{"compound": "a free-standing (101) film of 6 cation layers cut from tetragonal (P42/nmc) ZrO2", "system": "indexed on a 3.6 × 3.6 × 5.2 Å cell, with 2 H2O taken up on each face, doped with 1 Ti for Zr per 45 Å² cell, dopants in the second cation layer", "method": "r2SCAN+rVV10", "remark": "not checked against measurements", "mean Ti ECoN": 4.1, "average length of the bonds formed by titanium [Å]": 1.884, "average net Bader charge per Ti atom [e]": 2.31, "average change in host bond vectors far from the dopant sites [Å]": 0.02}